Simulation summary

formula & system & functional & remark & result \\
\hline
surface reaction Ru(acac)3(ads) → Ru(acac)2(ads) + acac(ads) on Ru(0001) at an initial H coverage of 5.0 nm⁻² & 1.59 nm² cell, acac: acetylacetonate & harmonic transition-state theory on r²SCAN+rVV10//rev-vdW-DF2 & the same calculation in rev-vdW-DF2 missed its lab check on clean surfaces' barriers; the search may have missed a lower arrangement of the layer; DFT didn't follow the whole path; may be too fast, as any rise to the separated fragments isn't counted & log10 of the forward rate constant in s⁻¹ at 200 °C 8.8; log10 of the forward rate constant in s⁻¹ at 300 °C 9.4; log10 of the forward rate constant in s⁻¹ at 400 °C 9.9 \\
elementary step CH$_2$CH* + O* → C$_2$H$_2$* + OH* on Mo(321) & - & harmonic transition-state theory on RPBE//rev-vdW-DF2 & - & log10 of the forward rate constant in s⁻¹ at 200 °C, per site at unit coverages 1.6; log10 of the forward rate constant in s⁻¹ at 300 °C, per site at unit coverages 3.7; log10 of the forward rate constant in s⁻¹ at 400 °C, per site at unit coverages 5.1; lg(k$_{rev}$/s⁻¹) at 300 °C, site-normalised, unit coverages -0.6 \\